formula, system, functional, remark, result
silicon (Si), "substitutional S atom (S_Si), charge +1, spin 1/2, about Td symmetry, nucleus: Si with 4 Si at 2.35 to 2.36 Å, 3.86 Å from the atom with the most spin, mean of 12 alike", HSE06, -, net unpaired spin inside the atomic Voronoi polyhedron 0.005 electrons; spin-up minus spin-down p occupation in the atom's PAW sphere 0.001 electrons
aluminum nitride (AlN), "Na atom occupying an Al lattice site (Na_Al), overall spin moment 1 μB when the defect charge is -1, 0 μB when it is -2", HISS, such values missed their lab check, emission FWHM at 0 K for electron capture in charge state -1 0.62 eV; FWHM at 0 K of the luminescence from hole capture by a centre of charge -2 0.58 eV